Calculated properties

Compound & Space group & Method & Average distance from the Ir site to its 9 nearest neighbors [angstrom] \\
\hline
CoIr2Ge4 & C2/m, monoclinic & r2SCAN & 2.670 \\